Simulation summary

monoclinic Pt2Ni2Cd3Sn3 in Pm, #6 by GGA-PBE => lattice constant a 5.500 Å, lattice constant b 4.487 Å, lattice constant c 7.919 Å, density 10.20 g/cm³, mean distance to the nearest neighbour 2.674 Å, β of the conventional cell 90.12 °
lead selenide (PbSe), (001) slab, thickness ~9 Å, Ge replacing the outermost Pb atoms by LDA => electron affinity 4.79 eV
monoclinic lanthanum tantalate (LaTaO4) in C2/c, #15, (010) slab, t_film = 5.7 Å by GGA-PBEsol => mean distance to the nearest neighbour 1.930 Å, distance between the film's outermost nuclei 4.752 Å, shortest distance between two atoms 1.836 Å
rhombohedral ordered Cd0.5Zn0.5Te in R3m, #160, V(Te)^{0} defect (next to 3 Cd and 1 Zn), pure-element reservoirs, 28-atom supercell by SevenNet-l3i5 (machine-learned potential) => formation energy 2.01 eV